{"compound": "InGaZnO4 quenched into the amorphous state at 3 K ps⁻¹", "system": "Zn atom (bonded to 4 O; 3.88 Å from the defect) at interstitial H (charge +1; as a hydroxyl; nearest metals Zn at 2.4 Å, In at 2.6 Å, In at 2.7 Å, Zn at 2.9 Å and Zn at 3.0 Å)", "method": "HSE06 on r2SCAN geometries", "remark": "such values missed their lab check; a learned potential made the glass", "⁶⁷Zn quadrupolar coupling constant C_Q [MHz]": 34.9}